Crystal & Symmetry & System & Functional & Remark & Result \\
\hline
amorphous In-Ga-Zn-O (In:Ga:Zn = 1:3:6) & - & Zn atom (neighbours O at 1.93, 1.95, 1.98 and 2.16 Å; nearest metal Ga at 2.76 Å; 4.8 Å from the defect) at an O vacancy (charge +1; the missing O was bonded to 2 Ga and 2 Zn; nearest metals Ga at 1.8 Å, Zn at 2.2 Å, Zn at 2.4 Å, Ga at 3.0 Å and Zn at 3.1 Å) & HSE06 on r2SCAN geometries & not checked against measurements; a learned potential made the glass; it may ionize in a larger cell; the isotropic part lacks core polarization; this form is never the stable one in HSE06 & isotropic ⁶⁷Zn hyperfine coupling constant 31.8 MHz; smallest-magnitude principal value of the ⁶⁷Zn hyperfine tensor 30.3 MHz; ⁶⁷Zn hyperfine coupling A$_{yy}$ (intermediate-magnitude principal value) 31.2 MHz; largest-magnitude principal value of the ⁶⁷Zn hyperfine tensor 34.0 MHz \\
ZnInGaO$_4$ & R3m, rhombohedral & $\mathrm{Hf_{Ga}}$ defect, ordered model, q = +1, n$_{def}$ = 1×10²⁰ cm⁻³, without phonon-carrier scattering & HSE06 (partly with r2SCAN force constants) + T-matrix and Boltzmann transport & the same calculation in r2SCAN missed its lab check on dopants that give free carriers; the real, disordered material conducts heat much less well & average mass-only phonon-defect scattering rate at 0.5 THz 0.013 ns⁻¹; average mass-only phonon-defect scattering rate at 1 THz 0.23 ns⁻¹; average mass-only phonon-defect scattering rate at 1.5 THz 1.5 ns⁻¹; average mass-only phonon-defect scattering rate at 2 THz 5.8 ns⁻¹; average mass-only phonon-defect scattering rate at 3 THz 12 ns⁻¹; average mass-only phonon-defect scattering rate at 4 THz 47 ns⁻¹ \\
crystalline CuI & F-43m & etch reaction CuI(s) + pyridine(g) → CuI(py)(g) (py = pyridine) & RPBE//r2SCAN+rVV10 & only r2SCAN+rVV10 has a lab check's verdict & net reaction energy per atom removed -0.20 eV \\
gas-phase reaction SnH3Ph → SnH2 + C6H6 & - & - & ωB97M-V//PBE0-D3(BJ) & not checked against measurements & single-step enthalpy barrier at 298 K 222.2 kJ/mol; Gibbs activation energy of the one-step reaction at 298 K and 1 bar 225 kJ/mol; Gibbs activation energy of the one-step reaction at 500 K and 1 bar 227 kJ/mol; Gibbs activation energy of the one-step reaction at 700 K and 1 bar 229 kJ/mol \\
La-doped polar orthorhombic (Pca2_1) ZrO$_2$ with La on 6.25% of cation sites, compensating vacancies on 1.56% and uncompensated vacancies on 1.56% of the O sites & - & no applied stress, Zr$_{30}$La$_2$O$_{62}$ quasirandom supercell (one configuration), homogeneous reversal via polar-spacer layer interchange & r2SCAN+rVV10 & not checked against measurements & energy barrier for polarization reversal 44.7 meV per formula unit; relative energy of the reversed state (initial state = 0, dopants not redistributed) 32.0 meV per formula unit; ferroelectric polarization P$_s$ along c, half of the total reversal 2P_s 45.8 μC/cm2 \\
cleavage of adsorbed SiH$_2$I into adsorbed SiH$_2$ and one I adatom on the Si-terminated (021) face of TiSi$_2$ in the C49 structure (lattice constants ordered a < c < b) & - & - & harmonic transition-state theory on RPBE//rev-vdW-DF2 & - & log10 of the forward rate constant in s⁻¹ at 200 °C 6.3; log10 of the forward rate constant in s⁻¹ at 300 °C 7.4; log10 of the forward rate constant in s⁻¹ at 400 °C 8.2; log10 of the reverse rate constant in s⁻¹ at 300 °C, per site at unit coverages 5.0 \\
TiO$_2$ (anatase, (101) surface, no adsorbates) & - & ordered monolayer of the alcohol C18H38O (R-OH → RO* + H*, R = octadecyl, H* on a surface anion), 2-molecule cell, 5.17 molecules/nm² & optB88-vdW on rev-vdW-DF2 geometries & this kind of calculation missed its lab check; such changes were mostly too negative; protons moved, so the layer isn't quite the equation's product & ΔWF upon coating (vacuum-level offset, band bending not included) -1.77 eV \\
MoOCl$_4$ on H-terminated Si$_{0.5}$Ge$_{0.5}$(100)-(2×1), with one H per dimer atom & - & molecular adsorption, coverage 0.82 nm⁻² & RPBE-D3//r2SCAN+rVV10 & not checked against measurements; the gap nearly closes, so it's sensitive to the cell and method; one random arrangement of the alloy & electronic adsorption energy ΔE$_{ads}$, exothermic negative -0.93 eV \\